First-principles data

At the r2SCAN+rVV10 level, a top Zr atom (originally bonded to 6 O) carrying 1 acnac (the surface has 1 H on its O atoms; acnac = 4-iminopent-2-en-2-olate) on clean m-ZrO<sub>2</sub>(-111) (1.33 nm² supercell) shows an atomic charge of Zr from Bader analysis of 2.72 e, a Σq_Bader over the ligands of -0.66 e, a Δz of the Zr atom (positive outward) of 0.10 Å, a shortest zirconium–surface bond length of 2.11 Å and a number of unbroken bonds between the Zr atom and the surface of 6.